r²SCAN gives BaInAl3 (space group F222) a volume of 25.2 Å³/atom.